a Cd$_{2}$ZnSeTe$_{2}$(010) slab (space group Cm) (4.4 Å film) was studied in LDA, where its ionization potential equals 5.65 eV.
Within SCAN+rVV10, a sodium iodate(100) slab (space group Pnma) (6.4 Å film) is found to have an ionization potential of 7.25 eV.
Within r2SCAN+rVV10, the (100) facet of francium silver gold chloride Fr$_{2}$AgAuCl$_{6}$ (space group I4/mmm) (10.9 Å film) is found to have an ionization potential of 6.47 eV.
Within r2SCAN, a (11-20)-cut slab of strontium mercury oxide SrHgO$_{2}$ (about 12 Å thick, with Cd for the outermost Hg) is found to have an ionization potential of 4.62 eV.